PBEsol run on Co diffusion along the Σ5 (310)[001] symmetric tilt grain boundary in fcc Ir (remark: the same calculation in r2SCAN missed its lab check) finished: solute segregation energy from the preferred site in bulk iridium (negative for binding) = -0.17 eV